At the ensemble Monte Carlo (on r²SCAN's valleys corrected by HSE06) level, monoclinic Sb$_2$SiO$_5$ (C2/c, #15) shows a peak electron drift velocity at 600 K of 0.54 10⁷ cm/s, a field required for 90% of maximum electron velocity at 600 K of 1400 kV/cm, a Monte Carlo electron mobility along the field at 600 K of 12 cm² V⁻¹ s⁻¹, an average energy per electron at 600 K in an electric field of 100 kV/cm of 0.129 eV, an electron ⟨v⟩ over the first 50 nm travelled at F = 100 kV/cm and T = 600 K of 0.11 10⁷ cm/s and a v$_{drift}$ (electrons, F = 100 kV/cm, T = 600 K) of 0.11 10⁷ cm/s.

At the ensemble Monte Carlo (on r²SCAN's valleys corrected by HSE06) level, zircon ScVO$_4$ shows a peak electron drift velocity at 600 K of 0.997 10⁷ cm/s, a field required for 90% of maximum electron velocity at 600 K of 1200 kV/cm, a Monte Carlo electron mobility along the field at 600 K of 11 cm² V⁻¹ s⁻¹, an average energy per electron at 600 K in an electric field of 100 kV/cm of 0.086 eV, an electron ⟨v⟩ over the first 50 nm travelled at F = 100 kV/cm and T = 600 K of 0.11 10⁷ cm/s and a v$_{drift}$ (electrons, F = 100 kV/cm, T = 600 K) of 0.11 10⁷ cm/s.

According to ensemble Monte Carlo (on r²SCAN's valleys corrected by HSE06), tetragonal Ga$_2$SbP (I$\bar{4}$2d, #122) (bands: hse06, direction: fastest, kelvin: 600, field: 100, length: 50) has a peak electron drift velocity at 600 K of 0.53 10⁷ cm/s, a field required for 90% of maximum electron velocity at 600 K of 34 kV/cm, a percentage fall in electron velocity from its maximum on doubling the field at 600 K of 5 %, a v$_{drift}$ (electrons, F = 100 kV/cm, T = 600 K) of 0.52 10⁷ cm/s, an average energy per electron at 600 K in an electric field of 100 kV/cm of 0.290 eV and an electron ⟨v⟩ over the first 50 nm travelled at F = 100 kV/cm and T = 600 K of 0.68 10⁷ cm/s.

At the ensemble Monte Carlo (on r²SCAN's valleys corrected by HSE06) level, CaAl2Si2-type BaMg2As2 (P-3m1) shows a peak electron drift velocity at 600 K of 0.669 10⁷ cm/s, a field required for 90% of maximum electron velocity at 600 K of 120 kV/cm, a Monte Carlo electron mobility along the field at 600 K of 60 cm² V⁻¹ s⁻¹, an average energy per electron at 600 K in an electric field of 100 kV/cm of 0.150 eV, an electron ⟨v⟩ over the first 50 nm travelled at F = 100 kV/cm and T = 600 K of 0.53 10⁷ cm/s and a v$_{drift}$ (electrons, F = 100 kV/cm, T = 600 K) of 0.53 10⁷ cm/s.

According to ensemble Monte Carlo (on r²SCAN's valleys corrected by HSE06), orthorhombic Sr$_3$In$_2$P$_4$ (Pnnm, #58) (remark: still rising where the simulation ends) has a peak electron drift velocity at 600 K of 0.91 10⁷ cm/s.

According to ensemble Monte Carlo (on r²SCAN's valleys corrected by HSE06), SrCa2P2 (P-3m1) (remark: still rising where the simulation ends) has a peak electron drift velocity at 600 K of 0.445 10⁷ cm/s.

According to ensemble Monte Carlo (on r²SCAN's valleys corrected by HSE06), monoclinic Rb$_2$Zn$_3$O$_4$ (C2/c, #15) has a peak electron drift velocity at 600 K of 1.549 10⁷ cm/s, a field required for 90% of maximum electron velocity at 600 K of 360 kV/cm, a Monte Carlo electron mobility along the field at 600 K of 42 cm² V⁻¹ s⁻¹, an average energy per electron at 600 K in an electric field of 100 kV/cm of 0.089 eV, an electron ⟨v⟩ over the first 50 nm travelled at F = 100 kV/cm and T = 600 K of 0.40 10⁷ cm/s and a v$_{drift}$ (electrons, F = 100 kV/cm, T = 600 K) of 0.41 10⁷ cm/s.